[ωB97X-D3(BJ)] gaseous PtMe2(PMe3)⁻, doublet, anion of: dimethyl(trimethylphosphine)platinum: shortest center-to-ligand Pt-C distance = 2.113 Å, max. central atom-ligand distance d(Pt-C) = 2.143 Å, interatomic distance d(Pt-P) = 2.192 Å, C–Pt–C angle = 91 deg, θ_min(C–Pt–P) = 93 deg, max. bond angle C-Pt-P = 176 deg